Calculated properties

bare RuAl(110), surface Ru atom (bonded to 6 Al and 4 Ru, and to N of the adsorbate; 0.2 Å above the adsorbate-free surface's top heavy atom; one of 2 alike) beside intact adsorbed SiH(NMe2)3, coverage 1.00 per nm² / PBEsol ΔSCF on r2SCAN+rVV10 geometries (remark: its lab check passed, but had no case like this; at best metastable, as a reacted form is lower) / Ru 3d5/2 BE shift from the substrate signal 0.16 eV